formula  space group  system  functional  volume [Å³ per atom]
monoclinic Al2 O7 Zr2  C2/m  pressure: 4 GPa  rigid-ion Morse (force field)  11.6